transition-state theory on rev-vdW-DF2//r2SCAN+rVV10 (no better than guessing on published processes) gives the initial uptake of MoCl5 after the inhibitor benzotriazole (100 Pa; a layer with a one-molecule gap in each cell wherever it stays) on clean molybdenum (110) versus OH-terminated amorphous SiO2 (4.1 OH/nm²) (10 Pa precursor partial pressure) (remark: this method missed its lab check on sticking probabilities; first steps on ideal surfaces, not a film's selectivity; one patch of a glass that a learned potential made; the slab has a lower form; this approach missed its lab check on selectivity; uptake on Mo(110) may be too high; uptake on SiO2 may be too low) a log10 of the Mo(110)/SiO2 uptake rate ratio at 250 °C of 3.8 and a log10 of the Mo(110)/SiO2 uptake rate ratio at 400 °C of 4.0.